Ag at the Σ17 (530)[001] symmetric tilt boundary in bcc Mo, substituting for Mo 1.9 Å from the boundary plane, one solute atom per 0.87 nm² by DFT (r2SCAN) (remark: this method missed its lab check) -> E_seg relative to a substitutional site in bulk Mo (negative if bound) -0.89 eV